DFT results

Crystal	Space group	Case	Method	Result
rhombohedral Sc7Cl12	R3	-	r2SCAN	density 2.82 g/cm³; energy above competing phases 14 meV/atom; cohesive energy 4.40 eV/atom
hexagonal EuRh3B2	P6/mmm	-	PBE	density 9.89 g/cm³; energy above competing phases -11 meV/atom; cohesive energy 5.89 eV/atom; states at Fermi level 0.53 per eV per atom
tetragonal ZnOs2O6	P42/mnm	no spin	r2SCAN	density 9.35 g/cm³; cohesive energy 5.08 eV/atom; states at Fermi level 0.303 per eV per atom
Sr3InGeI5	P3m1	-	optB86b-vdW	density 4.44 g/cm³; energy above competing phases 78 meV/atom
hexagonal Ca5Bi3Cl	P63/mcm	-	r2SCAN	density 5.41 g/cm³; energy above competing phases -70 meV/atom; cohesive energy 3.45 eV/atom
MgZn2-type BaMg2	-	-	PBE	density 3.05 g/cm³; energy above competing phases -21 meV/atom; cohesive energy 1.72 eV/atom; states at Fermi level 0.89 per eV per atom
cubic K4CdBr6	Im-3m	-	r2SCAN+rVV10	density 3.14 g/cm³; energy above competing phases 56 meV/atom; cohesive energy 2.95 eV/atom
cubic InCr2O4	Fd-3m	-	r2SCAN	density 5.74 g/cm³; energy above competing phases 146 meV/atom; cohesive energy 5.00 eV/atom; states at Fermi level 0.17 per eV per atom